Computed values

zinc blende carborundum, carbon-site beryllium, neutral, 2 unpaired electrons / r2SCAN + T-matrix and Boltzmann transport (remark: this method missed its lab check; leaves out scattering by the defect's spin or reorientation; may not be converged in the phonon mesh) / defect concentration for a 10% reduction in lattice thermal conductivity at 300 K 2e+18 per cm³ / defect concentration for a 50% reduction in lattice thermal conductivity at 300 K 3.7e+19 per cm³
ZnInGaO$_{4}$ (IGZO) in #160, indium-site antimony, ordered model, charge +2, no free-carrier scattering, averaged over directions / HSE06 (partly with r2SCAN force constants) + T-matrix and Boltzmann transport (remark: the same calculation in r2SCAN missed its lab check on dopants that give free carriers; the defect's scattering is probably a little low; the real, disordered material conducts heat much less well) / defect concentration for a 10% reduction in lattice thermal conductivity at 300 K 1.1e+20 per cm³
wurtzite aluminium nitride in #186, nitrogen-site hydrogen, neutral, H relaxed off the site, like an interstitial beside a vacancy, averaged over directions / HSE06 (partly with r2SCAN force constants) + T-matrix and Boltzmann transport (remark: the same calculation in r2SCAN missed its lab check) / defect concentration for a 10% reduction in lattice thermal conductivity at 300 K 3.9e+18 per cm³ / defect concentration for a 50% reduction in lattice thermal conductivity at 300 K 5.4e+19 per cm³
BN in F-43m, Fe on B's site, neutral, 5 unpaired electrons / HSE06 (partly with r2SCAN force constants) + T-matrix and Boltzmann transport (remark: the same calculation in r2SCAN missed its lab check; leaves out scattering by the defect's spin or reorientation) / defect concentration for a 10% reduction in lattice thermal conductivity at 300 K 3e+18 per cm³ / defect concentration for a 50% reduction in lattice thermal conductivity at 300 K 6e+19 per cm³
zinc-blende InP in F-43m, Ag on In's site, charge -2, no free-carrier scattering / HSE06 (partly with r2SCAN force constants) + T-matrix and Boltzmann transport (remark: the same calculation in r2SCAN missed its lab check on dopants that give free carriers; the defect's scattering is probably a little low; the change in the bonds probably reaches beyond the atoms calculated) / defect concentration for a 10% reduction in lattice thermal conductivity at 300 K 4.4e+18 per cm³ / defect concentration for a 50% reduction in lattice thermal conductivity at 300 K 8.2e+19 per cm³
cubic BAs in F-43m, W on B's site, charge -1, W relaxed off the site, like an interstitial beside a vacancy, no free-carrier scattering / r2SCAN + T-matrix and Boltzmann transport (remark: this method missed its lab check on dopants that give free carriers; rough, as its electronic state depends on the k-points) / defect concentration for a 10% reduction in lattice thermal conductivity at 300 K 1.7e+17 per cm³ / defect concentration for a 50% reduction in lattice thermal conductivity at 300 K 1.7e+18 per cm³
zinc-blende BP in F-43m, interstitial Mg, charge +2, no free-carrier scattering / PBEsol (partly with r2SCAN force constants) + T-matrix and Boltzmann transport (remark: the same calculation in r2SCAN missed its lab check on dopants that give free carriers; from a small supercell, whose images affect the defect strongly) / defect concentration for a 10% reduction in lattice thermal conductivity at 300 K 6.3e+18 per cm³ / defect concentration for a 50% reduction in lattice thermal conductivity at 300 K 9.4e+19 per cm³
zinc blende gallium monoarsenide in #216, arsenic-site oxygen, charge -1, O relaxed off the site, no free-carrier scattering / PBEsol (partly with r2SCAN force constants) + T-matrix and Boltzmann transport (remark: the same calculation in r2SCAN missed its lab check on dopants that give free carriers; the defect's scattering is probably a little low; from a small supercell, whose images affect the defect strongly; rough, as an atom is too loosely held to be harmonic) / defect concentration for a 10% reduction in lattice thermal conductivity at 300 K 2.5e+18 per cm³ / defect concentration for a 50% reduction in lattice thermal conductivity at 300 K 4.1e+19 per cm³
cubic diamond (carbon), nitrogen interstitial, charge -1, no free-carrier scattering / HSE06 (partly with r2SCAN force constants) + T-matrix and Boltzmann transport (remark: the same calculation in r2SCAN missed its lab check on dopants that give free carriers; from a small supercell, whose images affect the defect strongly) / defect concentration for a 10% reduction in lattice thermal conductivity at 300 K 3e+18 per cm³ / defect concentration for a 50% reduction in lattice thermal conductivity at 300 K 4.6e+19 per cm³
diamond cubic Si in Fd-3m, Re on Si's site, charge -1, no free-carrier scattering / r2SCAN + T-matrix and Boltzmann transport (remark: this method missed its lab check on dopants that give free carriers) / defect concentration for a 10% reduction in lattice thermal conductivity at 300 K 1.7e+18 per cm³ / defect concentration for a 50% reduction in lattice thermal conductivity at 300 K 4.2e+19 per cm³
zinc blende GeSi, silicon-site erbium, ordered model, charge +1, Er relaxed off the site, no free-carrier scattering / r2SCAN + T-matrix and Boltzmann transport (remark: this method missed its lab check on dopants that give free carriers; rough, as its electronic state depends on the k-points; the real, disordered material conducts heat much less well; sensitive to a small gap between the defect's levels) / defect concentration for a 10% reduction in lattice thermal conductivity at 300 K 5.8e+17 per cm³ / defect concentration for a 50% reduction in lattice thermal conductivity at 300 K 1.3e+19 per cm³
alpha-aluminum(III) oxide, aluminum-site silver, charge -2, Ag relaxed off the site, no free-carrier scattering, averaged over directions / r2SCAN + T-matrix and Boltzmann transport (remark: this method missed its lab check on dopants that give free carriers; the defect's scattering is probably a little low; may not be converged in the phonon mesh) / defect concentration for a 10% reduction in lattice thermal conductivity at 300 K 1.5e+19 per cm³ / defect concentration for a 50% reduction in lattice thermal conductivity at 300 K 2.4e+20 per cm³
diamond-cubic germanium in #227, platinum substitutional, neutral / HSE06 (partly with r2SCAN force constants) + T-matrix and Boltzmann transport (remark: the same calculation in r2SCAN missed its lab check; rough, as its electronic state depends on the k-points; rough, as an atom is too loosely held to be harmonic; the force constants are rough) / defect concentration for a 10% reduction in lattice thermal conductivity at 300 K 5.1e+17 per cm³ / defect concentration for a 50% reduction in lattice thermal conductivity at 300 K 1.9e+19 per cm³
beta-gallium sesquioxide, iron interstitial, charge +1, 3 unpaired electrons, no free-carrier scattering, averaged over directions / PBEsol (partly with r2SCAN force constants) + T-matrix and Boltzmann transport (remark: the same calculation in r2SCAN missed its lab check on dopants that give free carriers; the defect's scattering is probably a little low; leaves out scattering by the defect's spin or reorientation; rough, as an atom is too loosely held to be harmonic) / defect concentration for a 10% reduction in lattice thermal conductivity at 300 K 2.7e+19 per cm³ / defect concentration for a 50% reduction in lattice thermal conductivity at 300 K 4.3e+20 per cm³
zinc-blende AlP in F-43m, Na on Al's site, charge -2, no free-carrier scattering / r2SCAN + T-matrix and Boltzmann transport (remark: this method missed its lab check on dopants that give free carriers; the defect's scattering is probably a little low) / defect concentration for a 10% reduction in lattice thermal conductivity at 300 K 4.3e+18 per cm³ / defect concentration for a 50% reduction in lattice thermal conductivity at 300 K 7e+19 per cm³